Mg6IrBi2 (P31m), neutral Mg vacancy (8-fold site), 27-atom cell | DFT (PBEsol) (remark: doubtful: the result may have an error that comes from the set-up or the analysis) | mean outward relaxation of the nearest neighbours around the defect: -0.322 Å
Si6CGe5 (Pm), neutral Ge monovacancy (V_Ge) (site 5 of 5), 24 atoms/cell | DFT (r2SCAN) | mean outward relaxation of the nearest neighbours around the defect: -0.621 Å | maximum host-atom displacement: 2.442 Å
LaAg4Sn (F-43m), neutral Sn monovacancy (V_Sn), 24 atoms/cell | DFT (r2SCAN) | mean outward relaxation of the nearest neighbours around the defect: -0.049 Å | maximum host-atom displacement: 0.185 Å
Co2HfCSi (Cmcm), neutral C monovacancy (V_C), 30 atoms/cell | DFT (r2SCAN) | mean outward relaxation of the nearest neighbours around the defect: -0.361 Å | maximum host-atom displacement: 0.362 Å
CoNi (Pmmn), neutral Co monovacancy (V_Co) (next to 5 Co and 7 Ni), 24 atoms/cell | DFT (r2SCAN) | mean outward relaxation of the nearest neighbours around the defect: -0.021 Å | maximum host-atom displacement: 0.037 Å
Ba2Pd4InSn3 (P-4m2), neutral In antisite on the Pd site (In_Pd) (site 3 of 3), 30 atoms/cell | DFT (r2SCAN) | mean outward relaxation of the nearest neighbours around the defect: 0.167 Å | maximum host-atom displacement: 0.363 Å
LiAgAl2Se4 (I-4), neutral Se vacancy, 32-atom cell | DFT (r2SCAN) | mean outward relaxation of the nearest neighbours around the defect: 0.009 Å | maximum host-atom displacement: 0.617 Å
ZnGa3Al12 (P4/mmm), neutral Al monovacancy (V_Al) (site 1 of 5), 32 atoms/cell | DFT (r2SCAN) | mean outward relaxation of the nearest neighbours around the defect: -0.074 Å | maximum host-atom displacement: 0.129 Å
TiVAl2 (I4/mmm), neutral Ti antisite on the vanadium site (Ti_V), 36 atoms/cell | DFT (r2SCAN) | mean outward relaxation of the nearest neighbours around the defect: 0.025 Å | maximum host-atom displacement: 0.039 Å
K2NaRhH6 (P-3m1), neutral K vacancy, 30-atom cell | DFT (r2SCAN) | mean outward relaxation of the nearest neighbours around the defect: 0.159 Å | maximum host-atom displacement: 0.308 Å
Ca2LuSbO6 (R-3), neutral O monovacancy (V_O), 40 atoms/cell | DFT (r2SCAN) | mean outward relaxation of the nearest neighbours around the defect: 0.007 Å | maximum host-atom displacement: 0.583 Å
Ga4AlSb5 (Cm), neutral Sb monovacancy (V_Sb) (site 1 of 5), 30 atoms/cell | DFT (PBEsol) | mean outward relaxation of the nearest neighbours around the defect: -0.513 Å | maximum host-atom displacement: 0.790 Å
Y10Sn3Te3 (P-62m), neutral Sn antisite on the Te site (Sn_Te), 32 atoms/cell | DFT (r2SCAN) | mean outward relaxation of the nearest neighbours around the defect: -0.011 Å | maximum host-atom displacement: 0.050 Å
MgCu6O8 (Fm-3m), neutral O monovacancy (V_O), 30 atoms/cell | DFT (r2SCAN) | mean outward relaxation of the nearest neighbours around the defect: -0.061 Å | maximum host-atom displacement: 0.200 Å
B2AsP (P-4m2), neutral B monovacancy (V_B), 32 atoms/cell | DFT (r2SCAN) | mean outward relaxation of the nearest neighbours around the defect: 0.001 Å | maximum host-atom displacement: 0.098 Å
BaAu3Ga2 (P6/mmm), neutral Ba monovacancy (V_Ba), 36 atoms/cell | DFT (r2SCAN) | mean outward relaxation of the nearest neighbours around the defect: 0.033 Å | maximum host-atom displacement: 0.710 Å
TaNb6Pd (I4/mmm), neutral Nb-on-Pd antisite, 32-atom cell | DFT (r2SCAN) | mean outward relaxation of the nearest neighbours around the defect: -0.005 Å | maximum host-atom displacement: 0.021 Å
Hg6ZnSe3Te4 (Cm), neutral Se antisite on the Hg site (Se_Hg) (site 5 of 6), 42 atoms/cell | DFT (r2SCAN) | mean outward relaxation of the nearest neighbours around the defect: 0.053 Å | maximum host-atom displacement: 1.119 Å
BaTiAs2O8 (C2/m), neutral As monovacancy (V_As), 36 atoms/cell | DFT (r2SCAN) | mean outward relaxation of the nearest neighbours around the defect: -0.436 Å | maximum host-atom displacement: 1.820 Å
Nb3Pd2 (I4/mmm), neutral Pd monovacancy (V_Pd), 25 atoms/cell | DFT (r2SCAN) | mean outward relaxation of the nearest neighbours around the defect: -0.015 Å | maximum host-atom displacement: 0.040 Å
Co5Ni2Ga (Amm2), neutral Ni antisite on the Co site (Ni_Co) (site 1 of 3), 32 atoms/cell | DFT (r2SCAN) | mean outward relaxation of the nearest neighbours around the defect: -0.002 Å | maximum host-atom displacement: 0.020 Å
BaPbF6 (R-3m), neutral F vacancy, 24-atom cell | hybrid DFT (HSE06) | mean outward relaxation of the nearest neighbours around the defect: 0.062 Å | maximum host-atom displacement: 0.519 Å
Fe2Pt3 (Fdd2), neutral Pt monovacancy (V_Pt) (site 1 of 2), 30 atoms/cell | DFT (r2SCAN) | mean outward relaxation of the nearest neighbours around the defect: -0.066 Å | maximum host-atom displacement: 0.153 Å
Co2Pt (I4/mmm), neutral Co vacancy, 27-atom cell | DFT (PBEsol) | mean outward relaxation of the nearest neighbours around the defect: 0.008 Å | maximum host-atom displacement: 0.100 Å
LaAuOS (Cmme), neutral O monovacancy (V_O), 32 atoms/cell | DFT (r2SCAN) | mean outward relaxation of the nearest neighbours around the defect: 0.106 Å | maximum host-atom displacement: 0.113 Å
ScZr3Zn8 (P3m1), neutral Zn antisite on the Zr site (Zn_Zr) (next to 3 Sc, 12 Zn and 1 Zr), 36 atoms/cell | DFT (r2SCAN) | mean outward relaxation of the nearest neighbours around the defect: -0.001 Å | maximum host-atom displacement: 0.182 Å
SrPt5 (P6/mmm), neutral Pt vacancy (8-fold site), 36-atom cell | DFT (r2SCAN) | mean outward relaxation of the nearest neighbours around the defect: -0.049 Å | maximum host-atom displacement: 0.103 Å
K2CuBr3 (Pnma), neutral Br vacancy (site 1 of 3), 48-atom cell | DFT (r2SCAN) | mean outward relaxation of the nearest neighbours around the defect: -0.387 Å | maximum host-atom displacement: 0.387 Å
CaCoPdGe2 (I-4m2), neutral Pd monovacancy (V_Pd), 25 atoms/cell | DFT (r2SCAN) | mean outward relaxation of the nearest neighbours around the defect: -0.363 Å | maximum host-atom displacement: 0.374 Å
YbMgSn (P31m), neutral Yb antisite on the Mg site (Yb_Mg), 27 atoms/cell | DFT (r2SCAN) | mean outward relaxation of the nearest neighbours around the defect: 0.042 Å | maximum host-atom displacement: 0.088 Å
TaMo7 (P4/mmm), neutral Ta vacancy, 32-atom cell | DFT (r2SCAN) | mean outward relaxation of the nearest neighbours around the defect: -0.040 Å | maximum host-atom displacement: 0.040 Å
Mn3Co8Si5 (Pm-3m), neutral Co-on-Si antisite (site 1 of 3), 32-atom cell | DFT (r2SCAN) | mean outward relaxation of the nearest neighbours around the defect: 0.012 Å | maximum host-atom displacement: 0.012 Å